DFT results

When bulk NiWO4 (wolframite, P2/c) is measured, the band gap is 2.97 eV.
Task: estimate the DFT (PBEsol) result for the (001) surface of nickel tungsten oxide (NiWO4) [P21/c] (film 5.0 angstroms in thickness).
Answer: calculated band-gap energy 0.54 eV

Task: estimate the sX-LDA result for the (110) surface of K3Sb2 [C2/c] (film 6.4 angstroms in thickness).
Answer: calculated band-gap energy 0.17 eV

Q: What does BEEF-vdW give for the (110) surface of Ni2AgCuIn8 [P422] (film 9.3 angstroms in thickness)?
A: The calculated band-gap energy is 0.00 eV.

Q: What does HSEsol give for the (101) surface of Ta2VMo3 [P4/mmm] (6.0 Å film)?
A: The calculated band-gap energy is 0.00 eV.